orthorhombic In$_{3}$NaSe$_{3}$ (Pnnm, #58) by r2SCAN+rVV10 => bulk modulus 32 GPa
cubic W$_{3}$K$_{2}$S$_{4}$ (Pm-3m, #221) by DFT (r2SCAN) => bulk modulus 30 GPa
orthorhombic TaRbN$_{2}$ (Pna2$_{1}$, #33) by DFT (r2SCAN) => bulk modulus 54 GPa
orthorhombic La$_{2}$Si$_{3}$ (Cmcm, #63) by DFT (r2SCAN) => bulk modulus 79 GPa
tetragonal NdTeF (P4/nmm, #129) by r2SCAN+rVV10 => bulk modulus 80 GPa
orthorhombic SnBeN$_{2}$ (Pna2$_{1}$, #33) by r2SCAN+rVV10 => bulk modulus 172 GPa
tetragonal Zr$_{3}$Ge$_{2}$ (P4/mbm, #127) by DFT (r2SCAN) => bulk modulus 131 GPa
rhombohedral TiGeO$_{3}$ (R-3, #148) by r2SCAN+U+rVV10 => bulk modulus 49 GPa
Ba3ZnTa2O9 (P-3m1) by DFT (r2SCAN) => bulk modulus 152 GPa
SbAs3Se6 (P21/m) by r2SCAN+rVV10 => bulk modulus 27 GPa
monoclinic lithium dimolybdate (Li$_{2}$Mo$_{2}$O$_{7}$) (C2/c, #15) by r2SCAN+U+rVV10 => bulk modulus 31 GPa
tetragonal MnGe$_{2}$O$_{6}$ (P4$_{2}$/mnm, #136) by DFT (r2SCAN) => bulk modulus 253 GPa
trigonal Cs$_{2}$Ga$_{2}$O$_{7}$B$_{2}$ (P321, #150) by DFT (r2SCAN) => bulk modulus 55 GPa
cubic FeNdBa$_{2}$O$_{6}$ (Fm-3m, #225) by r2SCAN+U => bulk modulus 136 GPa
rhombohedral RuTiB$_{3}$ (R-3m, #166) by DFT (r2SCAN) => bulk modulus 253 GPa
monoclinic ferrous metasilicate (FeSiO$_{3}$) (P2$_{1}$/c, #14) by DFT (r2SCAN) => bulk modulus 97 GPa [experiment: bulk modulus 100 GPa (clinoferrosilite P21/c, isothermal, pressure derivative fixed at 4.3)]